Calculated properties

We ran r²SCAN on an O atom (bonded to 2 Ga and 2 Zn; to 2 Ga and 1 Zn without the defect; 3.63 Å from the defect) at interstitial H (charge -1; as a hydroxyl; nearest metals Zn at 2.3 Å, In at 2.4 Å, Zn at 2.4 Å, Zn at 2.5 Å and Zn at 2.8 Å) in a-InGaZnO₄ (remark: not checked against measurements; a learned potential made the glass; it may ionize in a larger cell; metals trap two of the electrons, and in HSE06 such forms are almost never as stable as charge +1; includes a lasting rearrangement of the glass; without the cell's charged background, about 0.2 eV higher per unit of positive charge; with the core hole its sign may differ) and found that its initial-state O 1s binding energy relative to the average for oxygen in the defect-free film is 0.10 eV and its initial-state chemical shift of the O 1s XPS binding energy from the same atom's defect-free value is 0.05 eV.